First-principles data

We ran HSE on Se on Br's site in Cs3Bi2Br9 in P-3m1 (site 3e at 0.5 0 0) (remark: further charges may be stable) and found that its (-/+) defect level above the top of the valence band is 1.01 eV and its (-/+) defect level below the bottom of the conduction band is 2.13 eV.
When the alpha-YbPdSn (11-21) surface (terminated by Pd0.5Sn (out of PdSn), with Yb beneath) is calculated with r²SCAN, the workfunction is 3.98 eV.
We ran HSE on a vacancy paired with substitutional phosphorus in C in Fd-3m, #227 (remark: shallow levels aren't counted) and found that its q_max (most positive stable charge) is 1 e and its lowest charge at which the defect is stable is -1 e.
We ran r²SCAN on Ag and Pd on each other's sites in AgPdF6 in P-1 (charge: 0) and found that its energy cost of swapping two nearby atoms is 1.40 eV.
When an excess electron self-trapped as a small polaron in Ag3NbSe2S2 in Cmm2, #35 is calculated with r2SCAN+rVV10 (remark: no self-trapped carrier was found), the energy gain upon self-trapping is 0.00 eV.
We ran HSE on an oxygen atom occupying a nitrogen lattice site paired with a boron atom occupying a silicon lattice site in beta-Si3N4 (remark: the host may rearrange around O_N(-1)) and found that its binding energy (energy cost of separating the pair) for B_Si⁻ + O_N⁻ ⇌ (B_Si–O_N)²⁻ is -0.36 eV.
We ran r²SCAN on the CaRh3B2 (11-20) surface in P6/mmm, #191 (terminated by 2 Rh, with CaRhB2 beneath) and found that its workfunction is 3.94 eV.
When a magnesium atom occupying a zinc lattice site paired with gallium on the zinc site in InGaZnO4 in P2/m, #10 (an ordered alloy) is calculated with PBE0, the binding energy (energy cost of separating the pair) for Ga_Zn⁺ + Mg_Zn⁰ ⇌ (Ga_Zn–Mg_Zn)⁺ is 0.01 eV.
When a lithium atom occupying a lead lattice site in Na2PbI4 in Cmmm, #65 is calculated with r2SCAN+rVV10 with HSE06 band edges (remark: further charges may be stable), the unpaired-spin count for q = 0 is 1 and the unpaired-spin count for q = -1 is 0.00.
When an antimony interstitial in alpha-AgSbS2 in C2/c, #15 is calculated with r2SCAN with HSE06 band edges (remark: further charges may be stable), the unpaired-spin count for q = +3 is 0.00, the unpaired-spin count for q = +2 is 1, the unpaired-spin count for q = +1 is 0.00 and the unpaired-spin count for q = -1 is 0.00.
When the Cu2GaBS4 (101) surface in I-4, #82 (Cu-terminated, with S beneath, from the bulk band edges) is calculated with HSE, the conduction band minimum below the vacuum level is 2.79 eV.
When the Sr2Cu2CoO2Se2 (101) surface in I4/mmm, #139 (terminated by half a plane of Sr, with Cu beneath, from the bulk band edges) is calculated with r²SCAN, the valence band maximum below the vacuum level is 3.34 eV.
We ran r²SCAN on a randomly substituted solid solution of Cu2Cd0.75Zn0.25GeSe4 in I-42m, #121 and found that its E_f is -0.42 eV per atom.
When an aluminum atom occupying a tin lattice site in stannite Cu2MgSnS4 (in the growth that favours it most) is calculated with r2SCAN with HSE06 band edges, the midgap formation energy is 0.38 eV.
When the cubic CaTiO3 (100) surface (TiO2-terminated, with CaO beneath, from the bulk band edges) is calculated with r²SCAN, the valence band maximum below the vacuum level is 5.88 eV.
When the WRu3 (10-11) surface in P-6m2, #187 (W-terminated, with Ru beneath and, on the other side, Ru-terminated, with Ru and Ru beneath) is calculated with r²SCAN, the mean surface energy γ is 3.05 J/m2 and the half the trace of the mean surface stress tensor (tensile positive) is 3.8 N/m.